First-principles data

Task: estimate the DFT (r2SCAN) result for CdSiNSb [P3m1].
Answer: average volume per atom 21.2 A^3/atom

Task: estimate the DFT-PBE result for CaBe2AsP [C2/m].
Answer: incompressibility 76 GPa

Q: What does DFT-PBEsol give for an As(S) center in Na₂BaS₂ [#164] (1/12 substitution)?
A: The ΔE_sub is 3.28 eV.

Q: What does DFT-PBEsol give for Cu₆Ca₂P₅ [#139]?
A: The D(E) averaged from about 0.4 eV below to about 0.4 eV above E_F is 0.203 states/eV per atom.

Task: estimate the r2SCAN+D3(BJ) result for the (001) surface of beta-Ag2Te [P21/c] (3.9 Å film).
Answer: IP 4.07 eV

Q: What does DFT-PBE give for a (001) film of PdAl (about 7 Å thick, with Ge for the outermost Al)?
A: The workfunction is 4.42 eV.

Task: estimate the PBE+D3(BJ) result for a freestanding sheet of Mn₃VO₈ [#166] (1 monolayer).
Answer: total magnetic moment per atom 0.83 μ_B/atom

Task: estimate the DFT-PBE result for the (11-20) surface of LaAuO2 [R-3m] (7.8 Å film).
Answer: calculated energy band gap 2.44 eV